Calculated properties

With PBE+D3(BJ), we obtain for AsSb3Se6 (Cm) a volume of 25.2 Å³ per atom. With LAK, we obtain for As substituting for O in Si2N2O (Cmc21) (1 in 6) a computed widest gap near the Fermi level of 2.637 eV and a computed gap between filled and empty levels of 1.729 eV. Calculations on a neutral Be vacancy in KBBF (KBe2BO3F2) (R32) (36-atom cell, from the pure elements) with PBE yield a formation energy of 10.00 eV. With r2SCAN, we obtain for Zr2CoNi3Si4 (C222) a density of 6.492 g/cm³, a mean distance to the nearest neighbour of 2.376 Å, a lattice constant a of 5.306 Å, a lattice constant b of 9.619 Å, a lattice constant c of 5.311 Å and a mean distance from Zr to its 16 nearest neighbours of 2.975 Å. Calculations on the (10-10) surface of delta-AuSn (P63/mmc) (11.3 Å film) with PBE yield a work function of 4.08 eV. Calculations on a thin (100)-oriented layer of RuO2 (roughly 11 angstroms thick) with PBE yield a density of states within about 0.2 eV of the Fermi level of 0.592 states/eV per atom. Calculations on a (001)-oriented bcc Fe surface (Im-3m, no. 229) (9.9 Å thick film) with PBE yield a work function of 3.88 eV. In experiments on it, the work function is 4.4 eV ((001) face, approximate value). With MACE-MPA-0 (machine-learned potential), we obtain for HfCoNiSi2 (C2/m) a lowest optical phonon at the zone centre (negative if imaginary) of 68.92 cm⁻¹. With PBE+D3, we obtain for MgCdSi2As4 (I-4, no. 82) a computed band gap of 1.11 eV. Calculations on Ca2NCl (P-3m1, no. 164) with HSE06@PBE yield a computed smallest direct gap of 3.512 eV. Calculations on C substituting for N (next to 3 La and 3 Y) in LaY2N3 (P-3m1) (1 in 12) with PBEsol yield a substitution energy of 4.10 eV. With PBEsol, we obtain for neutral F at an interstitial site (F_{i}) in Mg3Sb2 (P-3m1, no. 164) (30-atom host supercell, Mg-rich regime) a formation energy of -3.43 eV. Calculations on the (001) surface of MgHf2O5 (Cmcm) (15.5 Å film) with LDA (remark: doubtful: it includes the strain energy of another functional's geometry) yield a surface energy of 2.06 J/m². With r2SCAN, we obtain for ordered W0.5Mo0.5N (P3m1, no. 156) (remark: doubtful: it includes the strain energy of another functional's geometry) a formation energy of -0.16 eV per atom. Calculations on a (001)-oriented LuGaO3 surface (C2/m, no. 12) (6.0 Å thick film) with r2SCAN yield an electron affinity of 4.07 eV. With r2SCAN, we obtain for a (010)-oriented SnPb2Mg3Se6 surface (C2/m, no. 12) (12.4 Å thick film) a mean distance to the nearest neighbour of 2.677 Å, a distance between the film's outermost nuclei of 10.67 Å and a shortest distance between two atoms of 2.575 Å.